Computed values

When the band of the bend of NH bonded to two Si (the higher in wavenumber of 2 such; one mode per cell) at the reacting site after the step Ru(chd)(CO)3 → Ru(chd)(CO)2* + CO (chd = 1,3-cyclohexadiene) on β-Si3N4(0001) covered with NH2 (6.0 nm⁻²) and NH (6.0 nm⁻²) (1.5 nm² surface cell) is calculated with rev-vdW-DF2 (remark: such values missed their lab check in r2SCAN+rVV10; the product may have lower forms), the harmonic normal-mode frequency is 1164 cm-1.

We ran binary-encounter-Bethe (BEB) theory on G0W0 levels//ωB97X-D3(BJ) on gaseous ICl2 (name: iodine dichloride) (remark: not checked against measurements) and found that its electron-impact total ionization cross section (TICS) at 100 eV is 11.5 Å², its electron-impact total ionization cross section (TICS) at 200 eV is 8.62 Å², its electron-impact total ionization cross section (TICS) at 500 eV is 4.82 Å² and its electron-impact total ionization cross section (TICS) at 1000 eV is 2.86 Å².

We ran DD-r2SCAN on the C_{As}–V_{As} center in cubic gallium(III) arsenide (total magnetic moment 0 μB for q = 0 and 1 μB for q = -1, metastable configuration at q = 0) (remark: one charge is never the lowest (negative U); such values missed their lab check) and found that its vertical excitation energy from the defect level to the CBM, initial charge state -1 is 0.66 eV and its photon energy of vertical emission on hole capture at charge -1, if radiative is 0.69 eV.

When gaseous InMe2(NEtMe) (name: (ethylmethylamido)dimethylindium) is calculated with binary-encounter-Bethe (BEB) theory on G0W0 levels//ωB97X-D3(BJ) (remark: this method missed its lab check), the maximum total electron ionization cross section σ_max is 23.2 Å².

When the Si-Si bond oxidation step with ClO⁻(aq) for Si(OH)F-Si on a (100)-like edge of a ten-atom cage cluster cut from bulk Si and terminated with H (reactants plus 3 explicit H2O, etchant conc. 1 M, multistep oxidative route) is calculated with ωB97M-V/SMD//B3LYP-D4 (remark: this method missed its lab check; rough, as its top isn't a saddle; only the oxidant's O transfer was searched, and its Cl transfer may be much faster), the largest free energy barrier at 25 °C measured from the reactants or any preceding minimum is 21.6 kJ/mol, the lg(k/s⁻¹) per bond from Eyring theory at 25 °C and c(etchant) = 1 mol/L is 9.0 and the common logarithm of the per-bond second-order rate constant k_2 in L mol⁻¹ s⁻¹ (Eyring theory, 25 °C, infinite dilution) is 9.0.

We ran HSE06 on the N_{C}–V_{Si} center in 4H-silicon carbide (at the h site of C and the k site of Si, spin moment 1 μB in charge state -2 and 0 μB in charge state -3) (remark: such values missed their lab check) and found that its reorganisation energy λ for q = -2, starting at the q = -3 equilibrium geometry is 0.36 eV, its Huang–Rhys factor for lattice relaxation after the charge-state change -3 → -2, evaluated in charge state -2 is 4.9, its effective harmonic phonon energy of the q = -2 potential energy curve in the -2/-3 configuration coordinate diagram is 66 meV, its reorganisation energy λ for q = -3, starting at the q = -2 equilibrium geometry is 0.40 eV, its Huang–Rhys factor for lattice relaxation after the charge-state change -2 → -3, evaluated in charge state -3 is 5.2 and its effective harmonic phonon energy of the q = -3 potential energy curve in the -2/-3 configuration coordinate diagram is 71 meV.

When the Zr_{In}–O_{i} center in c-indium sesquioxide (most stable geometry for each charge state) is calculated with DD-r2SCAN (remark: the pair may not be bound; not checked against measurements), the (+/2+) charge transition level above the VBM is 0.66 eV, the dε(+2/+1)/dP, referenced to the VBM is -18 meV/GPa and the d[E_C − ε(+2/+1)]/dP is 54 meV/GPa.

We ran r2SCAN-D4/SMD//B3LYP-D4 on OH⁻-induced rupture of the Si–Si bond in the model SiGe cluster SiF3-Si(SiH3)2GeH3 in water (with 3 extra explicit water molecules and 1 M etchant, via an associative route) (remark: this method missed its lab check) and found that its largest free energy barrier at 25 °C measured from the reactants or any preceding minimum is 49.1 kJ/mol and its lg(k/s⁻¹) per bond from Eyring theory at 25 °C and c(etchant) = 1 mol/L is 4.2.